First-principles data

- tetragonal Ni5RhPt4 [P4/mmm, #123]: r2SCAN CIE L* 87, a* coordinate in CIELAB color space 1, color parameter b* 2, C*_ab 3
- La3Mg2Zn [P4/mmm]: r2SCAN CIE L* 81, a* coordinate in CIELAB color space 1, color parameter b* -1, C*_ab 2
- monoclinic Y6PtP2Se3 [C2/m, #12]: r2SCAN CIE L* 53, a* coordinate in CIELAB color space 4, color parameter b* -7, C*_ab 8
- tetragonal Co2Al3 [I4/mmm, #139]: r2SCAN CIE L* 74, a* coordinate in CIELAB color space -2, color parameter b* 0.00, C*_ab 2
- orthorhombic In3Ga9Sn2 [Immm, #71]: r2SCAN CIE L* 94, a* coordinate in CIELAB color space 0.00, color parameter b* 0.00, C*_ab 0.00
- orthorhombic Ti6MoRu5 [Immm, #71]: r2SCAN CIE L* 83, a* coordinate in CIELAB color space -2, color parameter b* 2, C*_ab 3
- orthorhombic La2In3Sn3 [Pmmm, #47]: r2SCAN CIE L* 87, a* coordinate in CIELAB color space 1, color parameter b* 5, C*_ab 5
- orthorhombic YAg5Al2 [Immm, #71]: r2SCAN CIE L* 81, a* coordinate in CIELAB color space 4, color parameter b* 13, C*_ab 14